We ran HISS on the (101) surface of Pd4NiIn5 [P4/mmm] (12.6 Å film) (remark: doubtful: it includes the strain energy of another functional's geometry) and found that its surface energy is 1.4 J/m2. When the hexagonal MgCN$_2$(11$\bar{2}$0) surface [P6$_3$/mmc, hexagonal] (slab thickness = 8.1 Å) is calculated with HSE, the theoretical smallest direct gap is 4.340 eV. When a neutral Sr vacancy (next to 8 Ag and 4 Si) in SrAgSi [I-4m2] (30-atom cell) is calculated with r²SCAN, the density of states within about 0.4 eV of the Fermi level is 0.499 states/eV per atom. When orthorhombic Ti$_6$MoCo$_5$ [Cmmm, orthorhombic] is calculated with GGA-PBEsol (remark: without LO-TO splitting), the top optical phonon is 344 cm-1. When trigonal ordered Zr$_{0.5}$Ti$_{0.5}$NbMn$_4$ [P3m1, trigonal] is calculated with HISS, the theoretical band gap is 0.0 eV. We ran r²SCAN on Mg substituting for In (site 2 of 2) in ScIn2N3 [Cc] (1 in 12) and found that its lattice constant a is 10.62 Å, its lattice constant b is 6.142 Å, its lattice constant c is 6.553 Å, its mean distance from the doped site to its 4 nearest neighbours is 2.116 Å and its change in volume per atom is -0.902 %. When the monoclinic SrZn$_2$Sn$_2$(1 0 0) surface [P2$_1$/m, monoclinic] (slab thickness = 4.7 Å) is calculated with HSE, the work function is 3.8 eV. When tetragonal Fe$_3$Co$_4$Si [I4/mmm, tetragonal] is calculated with r²SCAN, the density of states within about 0.4 eV of the Fermi level is 0.389 states/eV per atom, the spin polarisation near the Fermi level is -28.02 % and the largest spin moment on one atom is 3.150 μB. When the cubic HfFeIrGa(1 1 0) surface [F$\bar{4}$3m, cubic] (slab thickness = 4.3 Å) is calculated with PBEsol+DMFT, the largest lasting moment of a d shell in the paramagnet is 1.564 μB, the largest instantaneous moment of a d shell is 2.215 μB and the mass enhancement of the quasiparticles is 2.822. We ran r²SCAN on the tetragonal MoCoNi$_2$(1 0 0) surface [I4/mmm, tetragonal] (slab thickness = 8.7 Å) and found that its theoretical band gap is 0.0 eV. We ran GGA-PBEsol on rhombohedral CsHSe [R3m, rhombohedral] and found that its lattice constant a is 5.608 Å, its lattice constant c is 10.69 Å, its density is 3.642 g/cm³, its mean distance to the nearest neighbour is 2.073 Å and its shortest distance between two atoms is 1.483 Å. We ran HISS on a neutral Sn-on-In antisite (site 3 of 4) in In9SnBi2 [P4/mmm] (24-atom cell) and found that its density of states within about 0.4 eV of the Fermi level is 0.437 states/eV per atom. When the orthorhombic PdNi$_3$B$_2$(1 1 0) surface [Fmm2, orthorhombic] (slab thickness = 3.7 Å) is calculated with SCAN+rVV10 (remark: doubtful: the cells may differ in a second way, such as a distortion that only some of them made, so their differences needn't come from the stated change), the density of states within about 0.2 eV of the Fermi level is 0.666 states/eV per atom. When the orthorhombic NiAu$_5$Cu$_6$(0 1 0) surface [Cmmm, orthorhombic] (slab thickness = 11.7 Å) is calculated with HISS, the theoretical band gap is 0.0 eV. When a Bi$_{Sn}$ center (site 2 of 4) in monoclinic ordered SnS$_{1.5}$Te$_{0.5}$ [Pm, monoclinic] (1 in every 8 substituted) is calculated with MS-PBEl, the density of states within about 0.4 eV of the Fermi level is 0.200 states/eV per atom. We ran SevenNet-0 (machine-learned potential) on a Li$_{Sc}^{0}$ center in rhombohedral LiScTi$_2$O$_6$ [R3, rhombohedral] (40-atom supercell, referenced to the pure elements) and found that its defect formation energy is 7.0 eV.